Calculated properties

| compound | space group | method | conduction-band effective mass [mₑ] |
|---|---|---|---|
| Rb2NaHgF6 | I4/mmm | r2SCAN meta-GGA | 2.30 |